First-principles data

Q: What does r2SCAN+rVV10 give for AlAsSr (space group Pnma)?
A: The volume is 25.9 Å³/atom.

Q: What does r2SCAN give for Au4Ga3La2Sn (space group P-4m2)?
A: The volume is 21.7 Å³/atom.

Task: estimate the HSE06 result for Rb2CeSc2S6 (space group C2/m).
Answer: computed least direct gap 2.57 eV and computed band gap with spin-orbit coupling 2.36 eV

Task: estimate the r2SCAN result for Au4Ba7P (space group Cm).
Answer: field gradient Vzz (P) -0.73 ×10²¹ V/m² and field gradient's asymmetry (P) 0.57